tetragonal PtBi2O4 (space group P4/ncc, No. 130)
functional: r2SCAN meta-GGA
interband contribution to ε2 at 3 eV: 3.5
interband contribution to ε2 at 5 eV: 5.9

Ca6GaAl (space group I4/mmm)
functional: r2SCAN meta-GGA
interband contribution to ε2 at 3 eV: 4.6
interband contribution to ε2 at 5 eV: 3.5

tetragonal AuIr3La2Sb4 (space group P-4m2, No. 115)
functional: r2SCAN meta-GGA
interband contribution to ε2 at 3 eV: 12
interband contribution to ε2 at 5 eV: 8.6

monoclinic La6CN3F2 (space group C2/m, No. 12)
functional: r2SCAN meta-GGA
interband contribution to ε2 at 3 eV: 2.5
interband contribution to ε2 at 5 eV: 5.8

monoclinic Pt2Pd6W (space group C2/m, No. 12)
functional: r2SCAN meta-GGA
interband contribution to ε2 at 3 eV: 17
interband contribution to ε2 at 5 eV: 5.2

LuNi5 (space group P6/mmm)
functional: r2SCAN meta-GGA
interband contribution to ε2 at 0.5 eV: 83
interband contribution to ε2 at 0.75 eV: 62
interband contribution to ε2 at 1 eV: 40
interband contribution to ε2 at 1.25 eV: 33
interband contribution to ε2 at 1.5 eV: 26
interband contribution to ε2 at 2 eV: 20

trigonal In3La2Ca (space group P-3m1, No. 164)
functional: r2SCAN meta-GGA
interband contribution to ε2 at 0.5 eV: 39
interband contribution to ε2 at 0.75 eV: 29
interband contribution to ε2 at 1 eV: 30
interband contribution to ε2 at 1.25 eV: 30
interband contribution to ε2 at 1.5 eV: 30
interband contribution to ε2 at 2 eV: 26

rhombohedral Tl6SeO12 (space group R-3, No. 148)
functional: r2SCAN meta-GGA
interband contribution to ε2 at 0.5 eV: 2.2
interband contribution to ε2 at 0.75 eV: 0.82
interband contribution to ε2 at 1 eV: 0.67
interband contribution to ε2 at 1.25 eV: 1.5
interband contribution to ε2 at 1.5 eV: 1.8
interband contribution to ε2 at 2 eV: 2.1

monoclinic ZnIr2Y2 (space group C2/c, No. 15)
functional: r2SCAN meta-GGA
interband contribution to ε2 at 3 eV: 15
interband contribution to ε2 at 5 eV: 7.3

Zr2RhIr3Si4 (space group P-4m2)
functional: r2SCAN meta-GGA
interband contribution to ε2 at 3 eV: 14
interband contribution to ε2 at 5 eV: 10

tetragonal Ga2Pd4La (space group P42/mnm, No. 136)
functional: r2SCAN meta-GGA
interband contribution to ε2 at 3 eV: 13
interband contribution to ε2 at 5 eV: 5.9

cubic Pt7Li (space group Fm-3m, No. 225)
functional: r2SCAN meta-GGA
interband contribution to ε2 at 3 eV: 9.6
interband contribution to ε2 at 5 eV: 4.6

orthorhombic PtRhW (space group Imm2, No. 44)
functional: r2SCAN meta-GGA
interband contribution to ε2 at 0.5 eV: 30
interband contribution to ε2 at 0.75 eV: 29
interband contribution to ε2 at 1 eV: 28
interband contribution to ε2 at 1.25 eV: 32
interband contribution to ε2 at 1.5 eV: 32
interband contribution to ε2 at 2 eV: 35

ScRu2In (space group P4/mmm)
functional: r2SCAN meta-GGA
interband contribution to ε2 at 0.5 eV: 63
interband contribution to ε2 at 0.75 eV: 27
interband contribution to ε2 at 1 eV: 22
interband contribution to ε2 at 1.25 eV: 19
interband contribution to ε2 at 1.5 eV: 13
interband contribution to ε2 at 2 eV: 10

NbNi3Zn2 (space group P4/mmm)
functional: r2SCAN meta-GGA
interband contribution to ε2 at 3 eV: 12
interband contribution to ε2 at 5 eV: 9.4

rhombohedral Zn8AgY3 (space group R3m, No. 160)
functional: r2SCAN meta-GGA
interband contribution to ε2 at 0.5 eV: 116
interband contribution to ε2 at 0.75 eV: 68
interband contribution to ε2 at 1 eV: 55
interband contribution to ε2 at 1.25 eV: 35
interband contribution to ε2 at 1.5 eV: 23
interband contribution to ε2 at 2 eV: 20